Ag6 Ga1 [R3̄m] | DFT-r2SCAN | real part of the relative permittivity at 633 nm -16 | imaginary dielectric function ε2(633 nm) 4.7
B2 In1 Ta3 [P6₃/mmc] | DFT-r2SCAN | real part of the relative permittivity at 633 nm 3.5 | imaginary dielectric function ε2(633 nm) 22
Au3 Ge2 [Cmcm] | DFT-r2SCAN | real part of the relative permittivity at 633 nm -20 | imaginary dielectric function ε2(633 nm) 25
C2 Cr2 Y1 [Fddd] | DFT-r2SCAN | real part of the relative permittivity at 633 nm 3.0 | imaginary dielectric function ε2(633 nm) 16
YHf2P3 [Immm] | DFT-r2SCAN | real part of the relative permittivity at 633 nm 2.3 | imaginary dielectric function ε2(633 nm) 6.3
Ga1 La4 Mg3 [P4/mmm] | DFT-r2SCAN | real part of the relative permittivity at 633 nm -6.6 | imaginary dielectric function ε2(633 nm) 19
Al1 Ge4 Sr2 Zn3 [P4̄m2] | DFT-r2SCAN | real part of the relative permittivity at 633 nm 12 | imaginary dielectric function ε2(633 nm) 18
Cr2 V1 W1 [Fm3̄m] | DFT-r2SCAN | real part of the relative permittivity at 633 nm 17 | imaginary dielectric function ε2(633 nm) 34
Rh2 Y2 Zn1 [Immm] | DFT-r2SCAN | real part of the relative permittivity at 633 nm 1.3 | imaginary dielectric function ε2(633 nm) 15
Ag1 Au1 Zr1 [P6̄m2] | DFT-r2SCAN | real part of the relative permittivity at 633 nm -4.6 | imaginary dielectric function ε2(633 nm) 31
C3 Sc2 Ti2 [C2/m] | DFT-r2SCAN | real part of the relative permittivity at 633 nm 4.1 | imaginary dielectric function ε2(633 nm) 13
Ca1 Mg1 Zn4 [F4̄3m] | DFT-r2SCAN | real part of the relative permittivity at 633 nm -12 | imaginary dielectric function ε2(633 nm) 25
Hf1 Zn1 Zr1 [Fmmm] | DFT-r2SCAN | real part of the relative permittivity at 633 nm -5.6 | imaginary dielectric function ε2(633 nm) 25
Al3 Cu1 Hf3 Ni2 [P6̄2m] | DFT-r2SCAN | real part of the relative permittivity at 633 nm 4.7 | imaginary dielectric function ε2(633 nm) 29
Fe12 Ge3 Ni1 [Pm3̄m] | DFT-r2SCAN | real part of the relative permittivity at 633 nm 2.3 | imaginary dielectric function ε2(633 nm) 22
Co1 Y2 Zn1 [P4/mmm] | DFT-r2SCAN | real part of the relative permittivity at 633 nm 1.6 | imaginary dielectric function ε2(633 nm) 14